First-principles data

At the r2SCAN+U level, rhombohedral FeO₃Tb (space group No. 161) (remark: without LO-TO splitting) shows a highest-frequency Γ mode without LO–TO splitting of 670 cm-1.
According to r2SCAN+rVV10, Li2CaGe2Te4 (space group R-3m) (remark: without LO-TO splitting) has a highest-frequency Γ mode without LO–TO splitting of 320 cm-1.
According to DFT (r2SCAN), rhombohedral Al₄Be₁₆Rh₃Ru (space group No. 160) has a calculated density of 4.85 g cm⁻³, an energy relative to competing phases of -7 meV/atom, a cohesion energy of 4.62 eV/atom and a Fermi-level density of states of 0.12 per eV per atom.
At the r2SCAN with the coupling to phonons level, hexagonal B₄MgNa (space group No. 191) (spin-orbit: if heavy) shows a Sommerfeld constant from r2SCAN with any spin-orbit coupling correction included of 5.68 mJ/(mol K²).
At the r2SCAN+DMFT at 600 K with no U on the anions, paramagnetic, at long wavelengths level, rhombohedral CrMoO₃ (space group No. 161) (double counting: following, bands: r2scan, kelvin: 600, wavelength: 633) shows a zero-frequency electronic refractive index n(0) within DMFT of 2.92.
At the DFT (PBEsol) level, a (112) slab of tetragonal BiGaH₂HfTi₅ (space group No. 123) shows a surface energy per unit area of 1.52 J m⁻².
According to r2SCAN+rVV10, a (101̄3) slab of 2H ε-GaSe (remark: may be polar) has a surface energy per unit area of 0.80 J m⁻².
According to DFT (r2SCAN), the (001) surface of Sc5GeSe5 (space group C2/m) has a workfunction of 4.31 eV.
According to hybrid DFT (HSE06), hexagonal Nb₃O₆Sc (space group No. 189) has a theoretical Eg^dir of 2.04 eV, a bandgap calculated with spin–orbit coupling (SOC) of 1.47 eV, a calculated density of 5.88 g cm⁻³ and an energy relative to competing phases of 15 meV/atom.
According to Boltzmann equation in r2SCAN+rVV10, Ga3Mo2S7 (space group P-6) (temperature: 300) has an average lattice thermal conductivity at room temperature (r2SCAN+rVV10) of 33.0 W/mK, a minimum principal component of κph(300 K) from the BTE at the r²SCAN level of 1.54 W/mK, a ratio of κL in the most conductive direction to that in the least conductive at room temperature (Boltzmann transport, r²SCAN) of 31.94, a mean phonon Γ/ω at room temperature (r2SCAN BTE) of 0.39 % and an off-diagonal share of the lattice thermal conductivity at room temperature from r2SCAN Boltzmann transport of 2.27 %.
According to HSEsol, monoclinic CuMg₃RbTe₄ (space group No. 6) has a net magnetic moment μ of 0.00 μ_B/atom.
At the r2SCAN with independent particles and HSE06's gap, at long wavelengths level, triclinic F₆GeO₁₈S₆Se₂Te₂ (space group No. 2) (gap: HSE06, wavelength: 589, thickness: 500) shows a n(0) (IPA) of 1.82 and a long-wavelength birefringence in the independent-particle approximation of 0.413.
At the hybrid DFT (HSE06) level, tetragonal Ag₂O₄SiZn (space group No. 82) shows a HSE06 minimum direct CB1–CB2 splitting near the CBM of 4.91 eV.
At the DFT (r2SCAN) level, tetragonal CoCuSn₂Zr₂ (space group No. 115) (temperature: 300) shows a κL,c(300 K) from DFT (r2SCAN) + phonon BTE of 11.12 W/mK.
According to Boltzmann equation in the hybrid HSE06, orthorhombic BaCd₂Sb₂ (space group No. 62) (temperature: 300) has an orientationally averaged κph at room temperature from the BTE with HSE06 force constants of 0.59 W/mK, a min. principal κL (300 K, BTE, HSE06) of 0.43 W/mK, a max/min LTC anisotropy at room temperature (DFT-HSE06 + BTE) of 2.07, a HSE06-BTE average phonon linewidth normalized by frequency at room temperature of 4.45 % and a wave-like tunneling fraction of κL at room temperature from the Boltzmann transport equation with HSE06 of 24.61 %.
At the r2SCAN+U+rVV10 level, CuBeF4 (space group P21/c) (remark: the magnetic order is undecided) shows a highest magnetic moment on any atom of 0.82 μB, a saturation magnetization of 0.00 T and an E(lowest non-FM order) − E(FM) of -0.5 meV per magnetic atom.
At the r2SCAN+rVV10 level, monoclinic Zn₅(NO₃)₂(OH)₈·2H₂O (space group No. 12) shows a volume of 9.4 Å^3/atom.
At the HSE06 with spin-orbit coupling where it matters, over all directions level, CsGaS₂-mC16 shows an electron effective mass m* of 0.45 m_e.
According to Boltzmann equation in r2SCAN, with Au's mass set to 107.9, AuInSiTe4 (space group I-4) (temperature: 300, mass of: Au, mass: 107.9) has a relative coherence contribution to the lattice thermal conductivity at room temperature (BTE, r2SCAN, one element's mass changed) of 5.28 %, a 4-phonon to total scattering rate ratio τ_4ph⁻¹/τ_tot⁻¹ for heat-carrying modes with one element's mass rescaled (phonon BTE, r2SCAN, 300 K) of 17.3 %, a phonon mean free path at 50% cumulative lattice thermal conductivity at room temperature (BTE, r2SCAN, one element's mass changed) of 65.8 nm, an a-axis lattice thermal conductivity κ_lat at room temperature with mass substitution on one element (r2SCAN, phonon BTE) of 1.38 W/mK, a κl,b (300 K, BTE, r2SCAN, mass substitution on one element) of 1.38 W/mK and a c-axis lattice thermal conductivity at room temperature from the Boltzmann transport equation in r2SCAN with the atomic mass of one element altered of 1.09 W/mK.
At the DFT (r2SCAN) level, Na4Li8Sn3Sb (space group P63mc) shows a principal plasma energy ratio ħω_p,mid/ħω_p,max of 1, a planar-surface αs of 60 %, a visible light transmittance of a film 10 nm thick of 44 %, a quasi-static Q_LSPR (−ε1/ε2) at 633 nm of 0.00, a reflectance at 633 nm of 39 % and a difference in %R between polarizations (λ = 633 nm) of 34 points.
At the DFT (r2SCAN) level, tetragonal H₄MgNi₄ (space group No. 87) (spin-orbit: if heavy) shows an α²F-weighted log-average phonon energy from r2SCAN, including any correction for SOC of 30.2 meV and a λ × mean-squared phonon energy from r2SCAN (SOC correction included, if any) of 1234 meV².
According to r2SCANh, SrBe(CN2)2 (space group I4/mcm) has a total (electronic + ionic) dielectric constant of 8.2.
According to DFT (r2SCAN), orthorhombic Rb₃Te (space group No. 62) (wavelength: 555, thickness: 200) has a b* value of -5, a C* of 7, a planar-surface αs of 86 %, a visible light transmittance of a film 200 nm thick of 16 %, a hyperbolic bandwidth of 0.00 eV and a difference in %R between polarizations (λ = 555 nm) of 2 points.
According to Boltzmann equation in r2SCAN+U, 2H delafossite AlCuO₂ (temperature: 300) has an isotropically averaged lattice contribution to the thermal conductivity at room temperature (DFT+U, r2SCAN functional) of 62.3 W/mK, a minimum over directions of the lattice thermal conductivity κl at room temperature from Boltzmann transport using r2SCAN with a Hubbard U correction of 54.90 W/mK, a ratio of κph along the most conductive direction to that along the least conductive (300 K, Boltzmann equation, r²SCAN+U) of 1.41, a mean relative phonon linewidth at room temperature (BTE, r2SCAN+U) of 1.43 % and a relative contribution of phonon coherences to the lattice thermal conductivity at room temperature (BTE, r2SCAN+U) of 0.42 %. In the lab, AlCuO2 (delafossite, R-3m) shows a thermal conductivity of 3.5 W/(m K) (298 K, bulk material).